First-principles data

According to r2SCAN meta-GGA, an O atom (bonded to 2 In and 1 Ga; 3.23 Å from the defect) at an O vacancy (charge 0; the missing O was bonded to 4 In; nearest metals In at 1.9 Å, In at 2.1 Å, In at 2.2 Å, Ga at 3.3 Å and In at 3.6 Å) in a-In-Ga-O (cation ratio In:Ga = 1:2) (remark: such values missed their lab check; a learned potential made the glass) has a ¹⁷O NMR quadrupolar coupling parameter C_Q of 5.09 MHz and a ηQ of 0.49.
According to vdW-DF2, AsH3 adsorbed on bare W(110) (coverage 0.88 per nm², intact) (remark: the same calculation in r2SCAN+rVV10 missed its lab check; at best metastable, as a reacted form is lower in r2SCAN+rVV10) has an energy of adsorption, negative when adsorption is favorable of -0.65 eV.
According to one-shot HSE06 on r2SCAN+rVV10 orbitals and geometries, an unsupported 10-cation-layer slab model of the rutile (P42/mnm) TiO2 (001) surface (2×2 cell, with 2 × (O replaced by 2 F) on each face per 84 Å² cell) (remark: not checked against measurements) has a surface formation energy (mean of both faces, relative to the crystal and free HF and H2O at 0 K) of 0.5 J/m^2, a surface reaction energy for HF on the bare film, per O swapped for 2 F with H2O eliminated (negative if downhill) of -2.205 eV and a change in ionization potential relative to the bare film (from the bulk VBM, averaged over both surfaces) of 1.63 eV.
At the harmonic transition-state theory on RPBE//rev-vdW-DF2 level, the reaction SiI3CH3* → SiI2CH3* + I* on Si-terminated ZrSi2(021) (axes c < a < b) (remark: the reactant is unbound in this method, so this means little) shows a log10 of the forward rate constant in s⁻¹ at 200 °C of 13.0, a log10 of the forward rate constant in s⁻¹ at 300 °C of 13.0 and a log10 of the forward rate constant in s⁻¹ at 400 °C of 13.0.
At the r2SCAN meta-GGA level, tetragonal (P42/nmc) Hf0.5Zr0.5O2 with Ba on 3.12% of the cation sites and compensating vacancies on 1.56% of the O sites (clamped to the polar phase's (001) plane at 0% biaxial strain, in its own lowest orientation, one quasi-random Zr16Hf15BaO63 cell) (remark: not checked against measurements; the tetragonal cell is distorted, and is tetragonal only on average) shows a shortest pseudocubic lattice parameter of 5.054 Å, an intermediate pseudocubic lattice constant of 5.139 Å and a longest pseudocubic lattice constant of 5.288 Å.
At the DFT (PBEsol) level, the Σ5 (210)[001] symmetric tilt grain boundary in fcc Ir (loaded normal to the GB at 0 K, lateral dimensions fixed, 30-site bicrystal, minimum width 3.9 Å, GB spacing 13 Å, 450 eV cutoff, strain relative to the clean bicrystal length, tension positive) shows a normal stress at 0% strain of 0.4 GPa, a normal stress at 3% strain of 16.4 GPa and a normal stress at 6% strain of 27.8 GPa.
According to rev-vdW-DF2, an ordered monolayer of the phosphonic acid C4H11O3P (R-PO(OH)2 → RPO3H* + H*, R = butyl, H* on a surface anion) on bare wurtzite ZnO(10-10) (molecular coverage 2.98 nm⁻², 1 per periodic cell) (remark: this kind of calculation missed its lab check; such changes were mostly too negative) has a coating-induced vacuum level shift without band bending of -0.52 eV.
At the PBE0-D3(BJ)//ωB97X-D3(BJ) level, the gas-phase dissociative electron attachment e⁻ + AlH2(tBu) → AlH(tBu)⁻ + H (remark: not checked against measurements) shows a thermochemical reaction threshold ΔE(0 K) of 2.33 eV.
According to rev-vdW-DF2 with spin-orbit coupling, a 5-layer stack of BN in Ab Ca Bc Cb Bc stacking (stacking written from the bottom layer up, anion sites capitalized) (remark: not checked against measurements) has a vacuum-aligned VBM (upper-side vacuum as zero, at 0.93 of the Γ-to-K path) of -6.036 eV, a layer 1 character of the valence-band maximum (bottom layer = 1) of 0.00 %, a layer 2 character of the valence-band maximum (bottom layer = 1) of 1 %, a layer 3 character of the valence-band maximum (bottom layer = 1) of 19 %, a layer 4 character of the valence-band maximum (bottom layer = 1) of 44 % and a layer 5 character of the valence-band maximum (bottom layer = 1) of 36 %.
According to RPBE, N at the coincidence heterointerface of Rh(111) on Si-terminated 3C-SiC(111) (one solute per 0.75 nm² of interface, lattice-matched at 4:3 surface cells with a 30° twist, mismatch strain of 0.7% and 0.7% taken up by SiC) (remark: not checked against measurements; an idealized interface, with no sites tried inside the SiC) has a segregation energy at the most stable site, relative to an interstitial site in bulk Rh (negative = favorable segregation) of -0.93 eV.
According to r2SCAN+rVV10, the reaction [C6H8]H* + RuO4 → [C6H8]ORuO2(OH)* at a full inhibitor layer of 1-hexyne (bound by BuCCH → C6H9* + ½ H2; 6.1 per nm²) on bare Cu(111) slab (A = 1.48 nm² per cell) (remark: not checked against measurements) has a reaction energy to the adsorbed products, relative to the separated reactants of -1.40 eV.
According to DD-PBE0 on HSE06 geometries, Cr on In's site in bixbyite In2O3 [Ia-3] (charge 0, spin 3/2, on the In site with 6 O at a mean 2.18 Å, about S6 symmetry, nucleus: Cr with 6 O at 2.05 Å, part of the defect and with the most spin) has a ∫(ρ↑ − ρ↓) dV over the atom's Voronoi cell of 2.912 electrons.